First-principles data

C19H12N2O2S in P-1; r²SCAN+rVV10; S-site V_zz -19.9 ×10²¹ V/m²; sulfur electric field gradient (EFG) asymmetry parameter 0.94; magnitude of the S quadrupole coupling constant 33.5 MHz; highest nuclear quadrupole resonance frequency of sulfur 19.0 MHz
monoclinic ordered Y3SnTe0.5Se1.5 in C2/m; r²SCAN+rVV10; DOS at the Fermi level 0.30 per eV per atom
cubic EuF6Fr2Rb in Fm-3m; r2SCAN; magnetisation μ_0M 0.30 T
tetragonal Ga4MnSe8Zn in P-4; r²SCAN+rVV10; fractional change in magnetic moment per fractional change in volume 0.05; K 44.4 GPa
monoclinic Cl3Cs6HI2 in C2/m; r²SCAN+rVV10; E_above_hull 67 meV atom⁻¹; cohesive energy per atom 2.91 eV/atom; D_calc 3.53 g/cm^3; formation energy per atom including spin-orbit coupling -1.750 eV/atom
monoclinic Nb4Ta5Ti in C2/m; r2SCAN; mean net atomic charge of Ti from Bader analysis 1.03 e; mean net atomic charge of Ta from Bader analysis -0.23 e; mean net atomic charge of Nb from Bader analysis 0.03 e
orthorhombic Br6SiTb4 in Pbam; r²SCAN+rVV10; shear modulus 11.6 GPa; elastic modulus 29.3 GPa; negative ratio of transverse to axial strain 0.27; D_calc 5.18 g/cm^3; K 20.4 GPa; universal elastic anisotropy index 3.1
CuSO3 in C2/m; r²SCAN+rVV10 shifted to the HSE06 gap; long-wavelength limit of the optical refractive index n_∞ 1.99; electronic dielectric constant 3.95; refractive index at 589 nm 2.15; birefringence in the long-wavelength limit 0.209; birefringence at a wavelength of 589 nm 0.303; Abbe value 5.0